DFT results

At the r2SCAN+rVV10 level, IrPtSnSiSb (P-3m1, #164) shows a formation energy of -0.5 eV per atom.